Computed values

compound	case	method	remark	barrier to permeation (highest point of the easiest path through the glass, relative to the free gas) [eV]	barrier to diffusion (highest point of the easiest path through the glass, relative to the lowest site) [eV]
TiSi2O6 glass	one CH4 molecule, at one cell's bottleneck, in a ring of 1 Ti, 7 Si and 8 O atoms, centred 1.74 Å from the nearest atom of the undisturbed glass, closest contact H to O 2.19 Å	PBE0-D3(BJ) on r2SCAN+rVV10 geometries	not checked against measurements; a learned potential made the glass	1.55	1.94